{"formula": "cobalt monosilicide", "sg": "P213", "case": "freestanding nanowire (growth direction [111], diameter 0.59 nm), Co10Si10 per period, 20 atoms in total", "xc": "RPBE on rescaled r²SCAN geometries", "remark": "a lower magnetic state may have been missed", "maximum atomic magnetic moment [μB]": 1.27, "minimum local magnetic moment (negative if antiparallel to the largest) [μB]": -0.02, "net total of the atom-resolved magnetic moments (20-atom cell) [μB]": 8.90}
{"formula": "TiSi", "sg": "Pnma", "case": "free-standing 0.18 nm thick (010) film, 1 atomic layer", "xc": "PBEsol on rescaled r²SCAN geometries", "remark": "partly reconstructed from the ideal cut; functionals differ widely on its moments", "maximum atomic magnetic moment [μB]": 0.00}
{"formula": "elemental ruthenium", "sg": "P63/mmc", "case": "freestanding nanowire (growth direction [0001], diameter 0.8 nm), 16 atoms per unit cell", "xc": "RPBE on rescaled r²SCAN geometries", "maximum atomic magnetic moment [μB]": 1.08, "minimum local magnetic moment (negative if antiparallel to the largest) [μB]": -1.08, "net total of the atom-resolved magnetic moments (16-atom cell) [μB]": 0.00}
{"formula": "TiAl", "sg": "P4/mmm", "case": "free-standing 0.23 nm thick (111) film, indices of the four-atom cell, 1 atomic layer", "xc": "RPBE on rescaled r²SCAN geometries", "maximum atomic magnetic moment [μB]": 1.33, "minimum local magnetic moment (negative if antiparallel to the largest) [μB]": 0.01, "net total of the atom-resolved magnetic moments (2-atom cell) [μB]": 1.34}
{"formula": "molybdenum", "sg": "Im-3m", "case": "freestanding nanowire (growth direction [110], diameter 0.79 nm), 14 atoms per unit cell", "xc": "RPBE on rescaled r²SCAN geometries", "maximum atomic magnetic moment [μB]": 0.20, "minimum local magnetic moment (negative if antiparallel to the largest) [μB]": -0.02, "net total of the atom-resolved magnetic moments (14-atom cell) [μB]": 1.70}
{"formula": "rhodium aluminide", "sg": "Pm-3m", "case": "freestanding nanowire (growth direction [111], diameter 0.44 nm), Al3Rh3 per period, 6 atoms in total", "xc": "RPBE on rescaled r²SCAN geometries", "remark": "its moments gain little, and may vanish with more k-points", "maximum atomic magnetic moment [μB]": 0.22, "minimum local magnetic moment (negative if antiparallel to the largest) [μB]": 0.00, "net total of the atom-resolved magnetic moments (6-atom cell) [μB]": 0.66}
{"formula": "CoAl", "sg": "Pm-3m", "case": "free-standing 0.55 nm diameter [100] nanowire, 6 atoms per repeat, as Al3Co3", "xc": "DFT (PBEsol)", "remark": "its moments gain little, and may vanish with more k-points", "maximum atomic magnetic moment [μB]": 0.59, "minimum local magnetic moment (negative if antiparallel to the largest) [μB]": -0.01, "net total of the atom-resolved magnetic moments (6-atom cell) [μB]": 0.96}
{"formula": "moly disilicide", "sg": "I4/mmm", "case": "freestanding nanowire (growth direction [100], diameter 0.46 nm), Mo2Si2 per period, 4 atoms in total", "xc": "DFT (r2SCAN)", "remark": "magnetic here, unlike the bulk, perhaps spuriously; functionals differ widely on its moments; another spin state competes", "maximum atomic magnetic moment [μB]": 0.56, "minimum local magnetic moment (negative if antiparallel to the largest) [μB]": 0.04, "net total of the atom-resolved magnetic moments (4-atom cell) [μB]": 1.20}
{"formula": "Al3Ti", "sg": "I4/mmm", "case": "free-standing 1.14 nm thick (112) film, D022 structure, 5 atomic layers", "xc": "DFT (r2SCAN)", "remark": "magnetic here, unlike the bulk, perhaps spuriously; functionals differ widely on its moments", "maximum atomic magnetic moment [μB]": 0.47, "minimum local magnetic moment (negative if antiparallel to the largest) [μB]": -0.06, "net total of the atom-resolved magnetic moments (20-atom cell) [μB]": 0.82}
{"formula": "W", "sg": "Im-3m", "case": "free-standing 1.28 nm diameter [110] nanowire, 36 atoms per repeat", "xc": "PBEsol on rescaled r²SCAN geometries", "maximum atomic magnetic moment [μB]": 0.05, "minimum local magnetic moment (negative if antiparallel to the largest) [μB]": -0.01, "net total of the atom-resolved magnetic moments (36-atom cell) [μB]": 0.34}
{"formula": "Rh", "sg": "Fm-3m", "case": "free-standing 1.06 nm diameter [111] nanowire, 42 atoms per repeat", "xc": "PBEsol on rescaled r²SCAN geometries", "remark": "functionals differ widely on its moments", "maximum atomic magnetic moment [μB]": 0.36, "minimum local magnetic moment (negative if antiparallel to the largest) [μB]": -0.31, "net total of the atom-resolved magnetic moments (42-atom cell) [μB]": 0.96}
{"formula": "osmium", "sg": "P63/mmc", "case": "freestanding 1.1 nm (11-20) film, 8 ML thick", "xc": "PBEsol on rescaled r²SCAN geometries", "remark": "the relaxation wasn't fully converged; functionals differ widely on its moments", "maximum atomic magnetic moment [μB]": 0.00}
{"formula": "elemental tantalum", "sg": "Im-3m", "case": "freestanding nanowire (growth direction [110], diameter 1.09 nm), 24 atoms per unit cell", "xc": "PBEsol on rescaled r²SCAN geometries", "remark": "functionals differ widely on its moments", "maximum atomic magnetic moment [μB]": 0.00}
{"formula": "AlN", "sg": "P63mc", "case": "cleavage through a sheet of Be on Al sites in the (10-10) plane, wurtzite structure, 1.62 Be per nm² or 1 per 4 primitive cells of the plane, neutral cell, cut between atomic planes 1.79 Å apart, with Al and N outermost on both sides", "xc": "DFT (r2SCAN)", "largest magnetic moment on any atom after rigid separation by 0.25 Å [μB]": 0.54, "largest magnetic moment on any atom after rigid separation by 0.45 Å [μB]": 0.55, "largest magnetic moment on any atom after rigid separation by 0.65 Å [μB]": 0.55, "largest magnetic moment on any atom after rigid separation by 0.9 Å [μB]": 0.55, "largest magnetic moment on any atom after rigid separation by 1.4 Å [μB]": 0.55, "largest magnetic moment on any atom after rigid separation by 2.2 Å [μB]": 0.55}
{"formula": "TaN", "sg": "P-6m2", "case": "cleavage on the (0001) plane, WC-type structure, cut between atomic planes 1.44 Å apart, with Ta outermost on one side and N on the other", "xc": "DFT (r2SCAN)", "remark": "r2SCAN probably overstates the clean faces' magnetism", "largest magnetic moment on any atom after rigid separation by 1.9 Å [μB]": 0.30, "largest magnetic moment on any atom after rigid separation by 2.6 Å [μB]": 0.23, "largest magnetic moment on any atom after complete rigid separation [μB]": 0.25}
{"formula": "nickel disilicide", "sg": "Fm-3m", "case": "freestanding nanowire (growth direction [110], diameter 0.47 nm), Ni2Si3 per period, 5 atoms in total", "xc": "PBEsol on rescaled r²SCAN geometries", "remark": "its moments gain little, and may vanish with more k-points", "maximum atomic magnetic moment [μB]": 0.11, "minimum local magnetic moment (negative if antiparallel to the largest) [μB]": 0.01, "net total of the atom-resolved magnetic moments (5-atom cell) [μB]": 0.21}
{"formula": "Fe", "sg": "Im-3m", "case": "cleavage on the (100) plane, cut between atomic planes 1.39 Å apart", "xc": "DFT (PBEsol)", "largest magnetic moment on any atom after rigid separation by 1.4 Å [μB]": 2.78, "largest magnetic moment on any atom after rigid separation by 1.9 Å [μB]": 2.87, "largest magnetic moment on any atom after rigid separation by 2.6 Å [μB]": 2.89, "largest magnetic moment on any atom after rigid separation by 3.6 Å [μB]": 2.88, "largest magnetic moment on any atom after complete rigid separation [μB]": 2.87}
{"formula": "Ir", "sg": "Fm-3m", "case": "free-standing 0.84 nm diameter [100] nanowire, 15 atoms per repeat", "xc": "RPBE on rescaled r²SCAN geometries", "remark": "the relaxation wasn't fully converged; functionals differ widely on its moments", "maximum atomic magnetic moment [μB]": 0.40, "minimum local magnetic moment (negative if antiparallel to the largest) [μB]": -0.12, "net total of the atom-resolved magnetic moments (15-atom cell) [μB]": 1.65}
{"formula": "Co", "sg": "P63/mmc", "case": "free-standing 1.78 nm thick (0001) film, 9 atomic layers", "xc": "r²SCAN on rescaled PBEsol geometries", "maximum atomic magnetic moment [μB]": 1.89, "minimum local magnetic moment (negative if antiparallel to the largest) [μB]": 1.81, "net total of the atom-resolved magnetic moments (9-atom cell) [μB]": 16.49}
{"formula": "WSi2", "sg": "I4/mmm", "case": "free-standing 0.44 nm diameter [001] nanowire, 9 atoms per repeat, as W3Si6", "xc": "DFT (r2SCAN)", "remark": "partly reconstructed from the ideal cut; magnetic here, unlike the bulk, perhaps spuriously; another spin state competes", "maximum atomic magnetic moment [μB]": 0.57, "minimum local magnetic moment (negative if antiparallel to the largest) [μB]": -0.02, "net total of the atom-resolved magnetic moments (9-atom cell) [μB]": 0.92}
{"formula": "WC", "sg": "P-6m2", "case": "free-standing 1.33 nm diameter [0001] nanowire, 38 atoms per repeat, as W19C19", "xc": "PBEsol on rescaled r²SCAN geometries", "remark": "partly reconstructed from the ideal cut; functionals differ widely on its moments", "maximum atomic magnetic moment [μB]": 0.00}
{"formula": "TaAs", "sg": "I41md", "case": "free-standing 1.21 nm thick (100) film, 7 atomic layers", "xc": "PBEsol on rescaled r²SCAN geometries", "remark": "functionals differ widely on its moments", "maximum atomic magnetic moment [μB]": 0.00}
{"formula": "titanium(III) nitride", "sg": "Fm-3m", "case": "freestanding nanowire (growth direction [110], diameter 0.49 nm), Ti3N3 per period, 6 atoms in total", "xc": "RPBE on rescaled r²SCAN geometries", "maximum atomic magnetic moment [μB]": 0.49, "minimum local magnetic moment (negative if antiparallel to the largest) [μB]": -0.03, "net total of the atom-resolved magnetic moments (6-atom cell) [μB]": 0.90}
{"formula": "PtSi", "sg": "Pnma", "case": "free-standing 0.46 nm diameter [010] nanowire, 4 atoms per repeat, as Pt2Si2", "xc": "RPBE on rescaled r²SCAN geometries", "remark": "the relaxation wasn't fully converged; functionals differ widely on its moments; its moments gain little, and may vanish with more k-points", "maximum atomic magnetic moment [μB]": 0.18, "minimum local magnetic moment (negative if antiparallel to the largest) [μB]": 0.12, "net total of the atom-resolved magnetic moments (4-atom cell) [μB]": 0.60}